DFT results

formula & symmetry & case & functional & remark & result \\
\hline
Nb$_2$Sn$_3$S$_6$Se$_4$ & P1 & vanadium atom occupying a Sn lattice site (next to 4 S and 2 Se), substitution level 1/6 & B3LYP & doubtful: the moment doesn't fit the electron count, so bands are partly filled on this k-mesh & computed HOMO-LUMO energy gap ΔE$_{HL}$ 0.000 eV; total spin magnetic moment of the cell 2 μB; largest atomic spin magnetic moment 1.776 μB \\
Hf$_2$PSe$_2$ & R-3m & 2D sheet, 3-layer stack & r²SCAN+D3(BJ) & - & ⟨d$_{NN}$⟩ 2.630 Å; thickness between the outermost atoms 24.66 Å; mean spacing of neighbouring layers 9.234 Å \\